compound	system	functional	remark	transition level above valence band of amorphous La2O3 (+1/0) [eV]	transition level below conduction band of amorphous La2O3 (+1/0) [eV]	transition level above valence band of amorphous SiO2 (+1/0) [eV]	transition level below conduction band of amorphous SiO2 (+1/0) [eV]
an O vacancy near the interface of amorphous La2O3 on amorphous SiO2	0.1 Å into the amorphous SiO2 from interface 2, at a site bonded to 2 La + 1 Si	DFT-HSE06	one site in one model; a metastable level; not converged with the cell's size; this method missed its lab check	2.62	2.10	4.79	2.68